At the r2SCAN+rVV10 level, a free-standing (211) slab of antipolar orthorhombic (Pbca) Hf$_{0.5}$Zr$_{0.5}$O$_{2}$ with 5 cation layers (indices based on a 10.0 × 5.2 × 5.1 Å unit cell, layered Hf/Zr ordering, 3 adsorbed HF per face, 90 Å² surface cell) (remark: not checked against measurements; sensitive to the arrangement of H) shows a spacing between cation layers 1 and 2 (counted from the face with the higher vacuum level) of 2.959 Å, a spacing between cation layers 2 and 3 (counted from the face with the higher vacuum level) of 2.948 Å, a spacing between cation layers 3 and 4 (counted from the face with the higher vacuum level) of 2.945 Å and a spacing between cation layers 4 and 5 (counted from the face with the higher vacuum level) of 2.951 Å. According to r2SCAN+rVV10, an unsupported (100) thin film of polar orthorhombic HfO$_{2}$ (space group Pmn21) with a thickness of 8 metal-atom layers (indexed with a = 3.4 Å, b = 5.1 Å, c = 3.8 Å, coverage of 3 H$_{2}$O per 39 Å² on each surface) (remark: not checked against measurements) has a spacing between cation layers 1 and 2 (counted from the surface, mean of both faces) of 1.636 Å, a spacing between cation layers 2 and 3 (counted from the surface, mean of both faces) of 1.732 Å, a spacing between cation layers 3 and 4 (counted from the surface, mean of both faces) of 1.688 Å and a spacing between cation layers 4 and 5 (counted from the surface, mean of both faces) of 1.720 Å.